Formula, Symmetry, Case, Theory, Result, lab value
monoclinic Al₃BiIn₃P₅, Cm, -, PET-OMat-S (machine-learned potential), lowest optical phonon at the zone centre (negative if imaginary) 36.12 cm⁻¹, -
orthorhombic molybdenum monoboride, -, (001) plane strained biaxially by -0.8%, DFT (r2SCAN), lowest optical phonon at the zone centre (negative if imaginary) 212.3 cm⁻¹, -
cubic Ru₃Si, Fm3̄m, lattice fixed to that of Fe₃Si, PET-OMat-S (machine-learned potential), lowest optical phonon at the zone centre (negative if imaginary) 265.5 cm⁻¹, -
monoclinic ordered Ba₀.₂₅Sr₀.₇₅HgIn, Pm, lattice fixed to that of BaSr₃Zn₄In₄, PET-OMat-S (machine-learned potential), lowest optical phonon at the zone centre (negative if imaginary) 35.90 cm⁻¹, -
orthorhombic indium oxide (In₂O₃), Pbcn, uniaxial [010] strain of +1.5%, r²SCAN+D4, lowest optical phonon at the zone centre (negative if imaginary) 97.01 cm⁻¹; mean electronic relative permittivity 4.681; long-wavelength refractive index (mean over directions) 2.164, "unstrained In2O3 (Ia-3): electronic permittivity = 3.95, refractive index = 1.95 (at 1250 nm)"
MgLaIrGe2, I-4m2, -, DFT-PBEsol, lowest optical phonon at the zone centre (negative if imaginary) 91.96 cm⁻¹; resistivity from phonons at 300 K (in the basal plane) 33.42 μΩ cm; resistivity from phonons at 300 K (along c) 30.00 μΩ cm; electron-phonon coupling constant λ 0.271; electrons' mean free path at 300 K 7.381 nm, -
orthorhombic tin monoxide (SnO), Pmn2₁, sheared by +3.6% between the [100] and [001] axes, DFT (LDA), lowest optical phonon at the zone centre (negative if imaginary) 99.76 cm⁻¹, -
trigonal LaPt₂SrZn₂, P3̄m1, -, DFT-PBEsol, lowest optical phonon at the zone centre (negative if imaginary) 57.30 cm⁻¹, -
orthorhombic Be₂Hg₂MgS₅, Imm2, -, hybrid DFT (HSE06), lowest optical phonon at the zone centre (negative if imaginary) 11.35 cm⁻¹, -
hexagonal AlCuNiZr, P6̄m2, -, SevenNet-l3i5 (machine-learned potential), lowest optical phonon at the zone centre (negative if imaginary) 97.96 cm⁻¹, -
orthorhombic IST (In₃SbTe₂), Immm, -, hybrid DFT (HSE06), lowest optical phonon at the zone centre (negative if imaginary) 46.06 cm⁻¹, -
α-O, C2/m, at 6 GPa, HSE06+D3, lowest optical phonon at the zone centre (negative if imaginary) 51.87 cm⁻¹, -
monoclinic ordered InP₀.₆As₀.₄, Cm, at 2 GPa, DFT (r2SCAN), lowest optical phonon at the zone centre (negative if imaginary) 49.79 cm⁻¹, -
orthorhombic AgAu, Pmma, lattice fixed to that of PdAu, DFT (r2SCAN), lowest optical phonon at the zone centre (negative if imaginary) 60.73 cm⁻¹, -
indium vanadate-V, -, (100) plane strained biaxially by +1.5%, DFT-PBEsol, lowest optical phonon at the zone centre (negative if imaginary) 82.94 cm⁻¹; mean electronic relative permittivity 6.987; long-wavelength refractive index (mean over directions) 2.643, -
cubic SiTi₃, Pm3̄n, -, hybrid DFT (HSE06), lowest optical phonon at the zone centre (negative if imaginary) 127.1 cm⁻¹, -
trigonal S₂Se₂SnW, P3̄m1, lattice fixed to that of VSnS₂Se₂, rVV10, lowest optical phonon at the zone centre (negative if imaginary) 29.68 cm⁻¹, -
MgPtSi, F-43m, -, PET-OMAD-S (machine-learned potential), lowest optical phonon at the zone centre (negative if imaginary) 195.2 cm⁻¹, -
trigonal CSi₅, P3m1, (0001) plane strained biaxially by +1.6%, MACE-MPA-0 (machine-learned potential), lowest optical phonon at the zone centre (negative if imaginary) 98.16 cm⁻¹, -
cubic CoGaMn₂, F4̄3m, (001) plane strained biaxially by +1.2%, DFT (r2SCAN), lowest optical phonon at the zone centre (negative if imaginary) 169.4 cm⁻¹, -
monoclinic Cd₃GaIn₂P₃Se₃, Cm, (010) plane strained biaxially by +0.8%, hybrid DFT (HSE06), lowest optical phonon at the zone centre (negative if imaginary) 49.17 cm⁻¹, -
rhombohedral ordered Hg₀.₂Zn₀.₈S₀.₂Se₀.₈, R3m, (101̄0) plane strained biaxially by +1%, MACE-MPA-0 (machine-learned potential), lowest optical phonon at the zone centre (negative if imaginary) 23.59 cm⁻¹, -
monoclinic AsAuS₂, Pm, lattice fixed to that of AuPS₂, HSE06+D3, lowest optical phonon at the zone centre (negative if imaginary) 77.20 cm⁻¹, -
Pd3TeS2Se3, P3m1, -, rVV10, lowest optical phonon at the zone centre (negative if imaginary) 32.02 cm⁻¹, -
tetragonal Pd₂Ta, I4/mmm, -, DFT-PBEsol, lowest optical phonon at the zone centre (negative if imaginary) 128.6 cm⁻¹, -
In2Ga3P4Sb, R3m, -0.8% biaxial strain in the (0001) plane, SOGGA, lowest optical phonon at the zone centre (negative if imaginary) 36.27 cm⁻¹, -
MgC2, P42/mnm, +0.5% biaxial strain in the (001) plane, DFT (LDA), lowest optical phonon at the zone centre (negative if imaginary) -108.4 cm⁻¹; mean electronic relative permittivity 4.331; long-wavelength refractive index (mean over directions) 2.081; birefringence (extraordinary less ordinary index) -0.166, -
orthorhombic AuCsTe₂Zn, Cmme, -, DFT (r2SCAN), lowest optical phonon at the zone centre (negative if imaginary) 27.22 cm⁻¹, -
trigonal ordered Sn₀.₇₅Ge₀.₂₅S₀.₅Se₁.₅, P3m1, "(0001)-plane biaxial strain: +1.6%, cell clamped out of plane", MACE-MPA-0+D3(BJ) (machine-learned potential), lowest optical phonon at the zone centre (negative if imaginary) 13.90 cm⁻¹, -
tetragonal Al₅Sr₂Zn₃, P4̄m2, -, DFT-PBEsol, lowest optical phonon at the zone centre (negative if imaginary) 70.76 cm⁻¹; resistivity from phonons at 300 K (in the basal plane) 14.96 μΩ cm; resistivity from phonons at 300 K (along c) 26.51 μΩ cm; electron-phonon coupling constant λ 0.387; electrons' mean free path at 300 K 9.112 nm, -
rhombohedral As₂BeCs₄, R3̄m, lattice fixed to that of Cs₄BeP₂, hybrid DFT (HSE06), lowest optical phonon at the zone centre (negative if imaginary) 30.56 cm⁻¹, -
orthorhombic ordered BaSe₀.₂₅Te₀.₇₅, Cmmm, -, DFT-PBEsol, lowest optical phonon at the zone centre (negative if imaginary) 42.68 cm⁻¹; mean electronic relative permittivity 6.108; long-wavelength refractive index (mean over directions) 2.471, -